Simulation summary

r2SCAN gives the (001) surface of Mg5TiIr6 [Immm] (19.5 Å film) a work function φ of 4.18 eV.
HSE06 gives Ga substituting for In in Ag3In [I4/mmm] (20% Ga) (remark: doubtful: the k-mesh, or the interpolation on it, may be too coarse) a density of states N(E) averaged over approximately EF ± 0.4 eV of 0.246 states/eV per atom.
HSE06 predicts that a neutral aluminum vacancy (site 1 of 2) in Sc12TiAl3 [P4/mmm] (32-atom host supercell, chemical potentials taken from the elemental phases) (remark: doubtful: it includes the strain energy of another functional's geometry) has a defect formation energy of 3.83 eV.
HSE06 gives a (10-10)-oriented surface of LaInO3 [P63/mmc] (13.2 Å thick film) a surface energy of 0.72 J/m².
HSE06 gives Ca4SmB3O10 [Cm] (remark: doubtful) a calculated widest DOS gap near the Fermi level EF of 4.478 eV.
HSE06 gives a (110)-oriented surface of Y5Ag [P4/mmm] (7.5 Å thick film) a calculated energy band gap of 0.00 eV.
EV93 gives the (010) surface of DyTaO4 [P2/c] (5.4 Å film) (remark: not the ground state) a net spin moment of 0.83 μB/atom.
HISS gives a (010)-oriented surface of K2Li2ThS4 [C2/m] (4.1 Å thick film) a calculated minimum direct band gap of 4.013 eV.
r2SCAN predicts that BaSrNb4O12 [P2/m] has a D_calc of 5.343 g/cm^3, a mean nearest-neighbour (NN) spacing of 1.985 Å, a unit cell dimension a of 6.028 Å, a unit-cell edge length b of 3.874 Å, a c of 10.50 Å and a β (conventional cell) of 90.69 degrees.
HSE06 predicts that a germanium-for-niobium substitution (6-fold site) in Nb3B2 [P4/mbm] (sublattice concentration 1/18) has a density of states N(E) averaged over approximately EF ± 0.4 eV of 0.258 states/eV per atom.
HSE12s predicts that Mo3VS6Se2 [P-6m2] has a calculated widest DOS gap near the Fermi level EF of 0.968 eV, a calculated E_gap (HOMO-LUMO) of 0.968 eV and a largest atomic spin magnetic moment of 1.350 μ_B.
HSE06 predicts that a (100)-oriented surface of In2Ga3As3Sb2 [Imm2] (6.3 Å thick film) has a calculated energy band gap of 0.76 eV.
HSE06 gives Sr2Ag2Zn [C2/m] a θD from elastic constants of 180.1 K.
r²SCAN+SOC predicts that Ti2Nb2GaC3 [P63/mmc] has a formation enthalpy of -0.83 eV atom⁻¹.
r²SCAN+D3(BJ)-ATM predicts that a neutral silver vacancy (site 1 of 2) in Ag4Zn3 [I4/mmm] (simulation box of 35 atoms) (remark: doubtful) has a density of states N(E) averaged over approximately EF ± 0.4 eV of 0.276 states/eV per atom.
r2SCAN gives Ti3Ni4Ge2Sn2 [Immm] a formation enthalpy of -0.38 eV atom⁻¹.